Calculated properties

| Compound | Theory | Remark | Result |
|---|---|---|---|
| amorphous Ta$_2$O$_5$-Sc$_2$O$_3$ (molar ratio 89:11) | r2SCAN+rVV10 | a learned potential made the glass | mass density 7.288 g cm⁻³; modulus of elasticity 96.1 GPa; mean cationic coordination number ⟨CN⟩ 5.77; avg. bond length 1.983 Å; energy of formation -3.09 eV atom⁻¹ |
| amorphous SiO$_{1.38}$N$_{0.41}$ | a learned potential | - | mass density 2.468 g cm⁻³; number density 74.20 atoms/nm³; mean cationic coordination number 3.997 |
| amorphous ZrO$_2$-Al$_2$O$_3$-Ta$_2$O$_5$ (molar ratio 63.9:19.7:16.3) | r2SCAN+rVV10 | a learned potential made the glass | mass density 5.746 g cm⁻³; modulus of elasticity 136 GPa; mean cationic coordination number ⟨CN⟩ 5.89; avg. bond length 2.028 Å; energy of formation -3.37 eV atom⁻¹ |
| amorphous In$_2$O$_3$-Ga$_2$O$_3$-SnO$_2$ (36.1 mol% SnO$_2$ and 27.9 mol% Ga$_2$O$_3$, balance In$_2$O$_3$) | r2SCAN+rVV10 | a learned potential made the glass | mass density 6.352 g cm⁻³; modulus of elasticity 117 GPa; mean cationic coordination number ⟨CN⟩ 5.39; avg. bond length 2.060 Å; energy of formation -1.85 eV atom⁻¹ |
| amorphous As$_{40}$Se$_{40}$Te$_{20}$ | DFT (r2SCAN) | a learned potential made the glass | static dielectric constant ε$_0$ 15.4 |
| amorphous Al61Hf17La14Nb8 oxide | r2SCAN+rVV10 | a learned potential made the glass | mass density 5.098 g cm⁻³; modulus of elasticity 125 GPa; mean cationic coordination number ⟨CN⟩ 5.25; avg. bond length 2.011 Å; energy of formation -3.37 eV atom⁻¹ |
| amorphous Si80B15Al5 oxide | r2SCAN with HSE06's shift | a learned potential made the glass | calculated Tauc-plot optical bandgap 8.05 eV; refractive index at 633 nm 1.463 |
| amorphous Se$_{50}$Ge$_{36}$S$_{14}$ | r2SCAN with HSE06's shift | a learned potential made the glass; this method failed a lab check: Tauc gap, between like materials | calculated Tauc-plot optical bandgap 1.68 eV |
| amorphous Si47Te27Se26 | r2SCAN with HSE06's shift | a learned potential made the glass; this method failed a lab check: Tauc gap, between like materials | calculated Tauc-plot optical bandgap 1.55 eV |
| amorphous As$_{48}$Se$_{35}$Ga$_{17}$ | r2SCAN with HSE06's shift | a learned potential made the glass; this method failed a lab check: Tauc gap, between like materials | calculated Tauc-plot optical bandgap 1.18 eV |
| amorphous Ta50Y50 oxide | DFT (r2SCAN) | a learned potential made the glass | static dielectric constant ε$_0$ 20.2 |
| amorphous Al$_{0.5}$Si$_{0.5}$O$_{0.79}$N$_{0.64}$ | DFT (r2SCAN) | a learned potential made the glass | static dielectric constant ε$_0$ 8.42 |